Simulation summary

formula	symmetry	system	theory	lowest optical phonon at the zone centre (negative if imaginary) [cm⁻¹]
monoclinic SnPbGe$_{3}$Si$_{3}$	Pm	+1.6% (001) biaxial strain	r2SCAN	44.86